{"compound": "Y6PdIn2", "space_group": "P-62m", "method": "MACE-MPA-0 (machine-learned potential)", "E_f [eV atom⁻¹]": -0.45}
{"compound": "Sc4GeAsTe2", "space_group": "P2/m", "method": "vdW-DF-cx", "E_f [eV atom⁻¹]": -1.24}